First-principles data

In-Ga-Zn oxide (amorphous, 4:2:3 metal atomic ratio), Zn atom (bonded to 4 O; 3.12 Å from the defect) at an O vacancy (charge 0; the missing O was bonded to 1 In, 1 Ga and 1 Zn; nearest metals Ga at 1.6 Å, Zn at 1.7 Å, In at 2.3 Å, In at 3.0 Å and Zn at 3.1 Å) | HSE06 on r²SCAN geometries (remark: such values missed their lab check; a learned potential made the glass; the sign means little, as η is near 1) | ⁶⁷Zn quadrupole coupling C_Q (eQV_zz/h): 25.9 MHz
amorphous InGaZnO₄ with a low mass density of 5.53 g cm⁻³, Zn atom (bonded to 4 O; 3.15 Å from the defect) at an O vacancy holding two H (charge +2; as one H on metal and a hydroxyl; the missing O was bonded to 2 In and 2 Zn; nearest metals In at 1.9 Å, In at 2.1 Å, Zn at 2.4 Å, Zn at 3.1 Å and Ga at 3.6 Å) | DFT-r2SCAN (remark: such values missed their lab check; a learned potential made the glass; the sign means little, as η is near 1) | ⁶⁷Zn quadrupole coupling C_Q (eQV_zz/h): 21.3 MHz | electric field gradient asymmetry parameter: 0.94
In-Ga-Zn oxide (amorphous, 1:1:2 metal atomic ratio), Zn atom (bonded to 5 O at 1.92 to 2.33 Å), defect-free, melt-quenched sample 3 | DFT-r2SCAN (remark: such values missed their lab check; a learned potential made the glass) | ⁶⁷Zn quadrupole coupling C_Q (eQV_zz/h): -36.5 MHz | electric field gradient asymmetry parameter: 0.69
amorphous In-Zn oxide (In:Zn = 1:3), Zn atom (bonded to 4 O; 2.50 Å from the defect) at an O vacancy holding one H (charge -1; as H on metal; the missing O was bonded to 1 In and 3 Zn; nearest metals Zn at 1.5 Å, Zn at 2.0 Å, Zn at 2.1 Å, In at 2.1 Å and In at 3.5 Å) | DFT-r2SCAN (remark: such values missed their lab check; a learned potential made the glass; it may ionize in a larger cell; metals trap two of the electrons, and in HSE06 such forms are almost never as stable as charge +1; the sign means little, as η is near 1) | ⁶⁷Zn quadrupole coupling C_Q (eQV_zz/h): 19.7 MHz | electric field gradient asymmetry parameter: 0.91
In-Ga-Zn oxide (amorphous, 1:1:4 metal atomic ratio), Zn atom (bonded to 5 O at 2.02 to 2.23 Å), defect-free, melt-quenched sample 2 | r²SCAN with semicore states (remark: such values missed their lab check; a learned potential made the glass) | ⁶⁷Zn quadrupole coupling C_Q (eQV_zz/h): 11.1 MHz
amorphous oxide of In and Zn in the atomic ratio 1:5, Zn atom (bonded to 4 O at 1.94 to 1.98 Å) (the lower in coupling of 2 such), defect-free, melt-quenched sample 1 | r²SCAN with semicore states (remark: such values missed their lab check; a learned potential made the glass) | ⁶⁷Zn quadrupole coupling C_Q (eQV_zz/h): -13.2 MHz
amorphous oxide of Ga and Zn in the atomic ratio 2:1, Zn atom (bonded to 4 O at 1.89 to 2.06 Å), defect-free, melt-quenched sample 2 | DFT-r2SCAN (remark: such values missed their lab check; a learned potential made the glass) | ⁶⁷Zn quadrupole coupling C_Q (eQV_zz/h): 23.3 MHz | electric field gradient asymmetry parameter: 0.85
amorphous oxide of Ga and Zn in the atomic ratio 5:1, Zn atom (bonded to 3 O; to 4 O without the defect; 3.30 Å from the defect) at interstitial H (charge -1; as H on metal; nearest metals Ga at 1.5 Å, Ga at 1.8 Å, Ga at 3.0 Å, Ga at 3.1 Å and Ga at 3.2 Å) | HSE06 on r²SCAN geometries (remark: such values missed their lab check; a learned potential made the glass; usually not the lowest form at this charge) | ⁶⁷Zn quadrupole coupling C_Q (eQV_zz/h): 43.6 MHz
amorphous In-Ga-Zn oxide (In:Ga:Zn = 2:2:1), Zn atom (bonded to 5 O at 1.93 to 2.21 Å), defect-free, quenched sample 4 | DFT-r2SCAN (remark: such values missed their lab check; a learned potential made the glass) | ⁶⁷Zn quadrupole coupling C_Q (eQV_zz/h): -19.2 MHz | electric field gradient asymmetry parameter: 0.21
amorphous oxide of Ga and Zn in the atomic ratio 1:1, Zn atom (bonded to 4 O; 3.00 Å from the defect) at interstitial H (charge -1; as H on metal; nearest metals Zn at 1.7 Å, Zn at 1.9 Å, Zn at 2.3 Å, Zn at 2.8 Å and Zn at 3.0 Å) | DFT-r2SCAN (remark: such values missed their lab check; a learned potential made the glass; usually not the lowest form at this charge; includes a lasting rearrangement of the glass; the sign means little, as η is near 1) | ⁶⁷Zn quadrupole coupling C_Q (eQV_zz/h): -21.3 MHz | electric field gradient asymmetry parameter: 0.97
amorphous In-Ga-Zn oxide (In:Ga:Zn = 5:1:3), Zn atom (bonded to 4 O; to 5 O without the defect; 2.51 Å from the defect) at an O vacancy (charge +2; the missing O was bonded to 2 In, 1 Ga and 1 Zn; nearest metals In at 2.3 Å, In at 2.3 Å, Zn at 2.5 Å, Ga at 2.9 Å and In at 3.3 Å) | LAK on r²SCAN geometries (remark: such values missed their lab check; a learned potential made the glass; the structure isn't a minimum in HSE06; includes a lasting rearrangement of the glass) | ⁶⁷Zn quadrupole coupling C_Q (eQV_zz/h): 45.1 MHz
In-Ga-Zn oxide (amorphous, 5:1:6 metal atomic ratio), Zn atom (bonded to 4 O; 3.64 Å from the defect) at an O vacancy holding one H (charge +1; as H on metal; the missing O was bonded to 1 In, 1 Ga and 1 Zn; nearest metals Ga at 1.8 Å, Zn at 2.0 Å, In at 2.5 Å, Zn at 3.3 Å and In at 3.8 Å) | DFT-r2SCAN (remark: such values missed their lab check; a learned potential made the glass; the sign means little, as η is near 1) | ⁶⁷Zn quadrupole coupling C_Q (eQV_zz/h): 21.1 MHz | electric field gradient asymmetry parameter: 0.97
In-Ga-Zn oxide (amorphous, 1:3:6 metal atomic ratio), Zn atom (bonded to 4 O; 2.52 Å from the defect) at an O vacancy holding two H (charge +2; as one H on metal and a hydroxyl; the missing O was bonded to 1 Ga and 3 Zn; nearest metals Ga at 1.8 Å, Zn at 2.1 Å, Zn at 2.3 Å, Zn at 2.8 Å and Zn at 3.3 Å) | HSE06 on r²SCAN geometries (remark: such values missed their lab check; a learned potential made the glass; the structure isn't a minimum in HSE06) | ⁶⁷Zn quadrupole coupling C_Q (eQV_zz/h): 30.7 MHz
amorphous In-Zn oxide (In:Zn = 1:1), Zn atom (bonded to 4 O; 3.58 Å from the defect) at interstitial H (charge -1; as a hydroxyl; nearest metals Zn at 2.5 Å, Zn at 2.5 Å, Zn at 2.6 Å, In at 2.6 Å and In at 2.6 Å) | LAK on r²SCAN geometries (remark: such values missed their lab check; a learned potential made the glass; metals trap two of the electrons, and in HSE06 such forms are almost never as stable as charge +1; the sign means little, as η is near 1) | ⁶⁷Zn quadrupole coupling C_Q (eQV_zz/h): -22.2 MHz
amorphous In-Ga-Zn oxide (In:Ga:Zn = 3:1:1), Zn atom (bonded to 4 O; 2.66 Å from the defect) at interstitial H (charge -1; as a hydroxyl; nearest metals In at 2.5 Å, Zn at 2.7 Å, In at 2.7 Å, In at 2.8 Å and Zn at 3.1 Å) | LAK on r²SCAN geometries (remark: such values missed their lab check; a learned potential made the glass; it may ionize in a larger cell; metals trap two of the electrons, and in HSE06 such forms are almost never as stable as charge +1) | ⁶⁷Zn quadrupole coupling C_Q (eQV_zz/h): 22.1 MHz
In-Ga-Zn oxide (amorphous, 2:1:1 metal atomic ratio), Zn atom (bonded to 4 O; to 5 O without the defect; 1.96 Å from the defect) at an O vacancy holding one H (charge +1; as H on metal; the missing O was bonded to 1 In, 1 Ga and 2 Zn; nearest metals In at 1.9 Å, Zn at 2.0 Å, Zn at 2.1 Å, Ga at 2.2 Å and Ga at 3.6 Å) | DFT-r2SCAN (remark: such values missed their lab check; a learned potential made the glass) | ⁶⁷Zn quadrupole coupling C_Q (eQV_zz/h): 27.4 MHz | electric field gradient asymmetry parameter: 0.66
In-Ga-Zn oxide (amorphous, 2:1:2 metal atomic ratio), Zn atom (bonded to 4 O; 3.79 Å from the defect) at an O vacancy holding one H (charge -1; as H on metal; the missing O was bonded to 2 In and 2 Zn; nearest metals Zn at 2.0 Å, In at 2.1 Å, In at 2.3 Å, Zn at 2.4 Å and Ga at 2.7 Å) | DFT-r2SCAN (remark: such values missed their lab check; a learned potential made the glass; it may ionize in a larger cell; metals trap two of the electrons, and in HSE06 such forms are almost never as stable as charge +1) | ⁶⁷Zn quadrupole coupling C_Q (eQV_zz/h): 14.7 MHz | electric field gradient asymmetry parameter: 0.45
In-Ga-Zn oxide (amorphous, 1:3:2 metal atomic ratio), Zn atom (with a share of the trapped electrons; neighbours O at 1.98, 1.99 and 2.02 Å; nearest metal Ga at 2.36 Å; 4.23 Å from the defect) at an O vacancy holding one H (charge -1; as H on metal; the missing O was bonded to 2 In, 1 Ga and 1 Zn; nearest metals Ga at 1.8 Å, In at 1.9 Å, Zn at 2.6 Å, In at 3.0 Å and Ga at 3.6 Å) | HSE06 on r²SCAN geometries (remark: such values missed their lab check; a learned potential made the glass; it may ionize in a larger cell; metals trap two of the electrons, and in HSE06 such forms are almost never as stable as charge +1) | ⁶⁷Zn quadrupole coupling C_Q (eQV_zz/h): 13.1 MHz | electric field gradient asymmetry parameter: 0.58
amorphous oxide of In and Zn in the atomic ratio 2:1, Zn atom (bonded to 4 O at 1.93 to 1.98 Å), defect-free, melt-quenched sample 2 | DFT-r2SCAN (remark: such values missed their lab check; a learned potential made the glass) | ⁶⁷Zn quadrupole coupling C_Q (eQV_zz/h): 12.1 MHz | electric field gradient asymmetry parameter: 0.63
amorphous In-Zn oxide (In:Zn = 1:2), Zn atom (bonded to 4 O; 3.57 Å from the defect) at an O vacancy holding one H (charge +1; as H on metal; the missing O was bonded to 3 In and 1 Zn; nearest metals Zn at 2.1 Å, In at 2.1 Å, In at 2.6 Å, In at 3.1 Å and In at 3.2 Å) | LAK on r²SCAN geometries (remark: such values missed their lab check; a learned potential made the glass; the sign means little, as η is near 1) | ⁶⁷Zn quadrupole coupling C_Q (eQV_zz/h): -26.7 MHz
In-Ga-Zn oxide (amorphous, 2:1:3 metal atomic ratio), Zn atom (neighbours O at 1.92, 2.01 and 2.13 Å; H at 1.59 Å; nearest metal Zn at 2.86 Å; 1.59 Å from the defect) at interstitial H (charge -1; as H on metal; nearest metals Zn at 1.6 Å, Zn at 1.7 Å, In at 2.9 Å, In at 3.1 Å and Zn at 3.3 Å) | LAK on r²SCAN geometries (remark: such values missed their lab check; a learned potential made the glass; usually not the lowest form at this charge) | ⁶⁷Zn quadrupole coupling C_Q (eQV_zz/h): 25.8 MHz | electric field gradient asymmetry parameter: 0.77